a-InGaZnO4 (low density, 5.24 g/cc), O atom (bonded to 2 In and 2 Zn; 3.53 Å from the defect) at interstitial H (charge +1; as a hydroxyl; nearest metals Zn at 2.5 Å, Zn at 2.6 Å, Zn at 2.6 Å, In at 2.7 Å and In at 3.2 Å); HSE06 on r2SCAN geometries (remark: such values missed their lab check; a learned potential made the glass; includes a lasting rearrangement of the glass); C_Q (e²qQ/h) of ¹⁷O: -1.61 MHz